- In4TeSe2S in Pm: HSE06+D3(BJ) (remark: doubtful: it includes the strain energy of another functional's geometry) mixing enthalpy with respect to Pm In4Se3S and Pm In4Te3S 9.627 meV/atom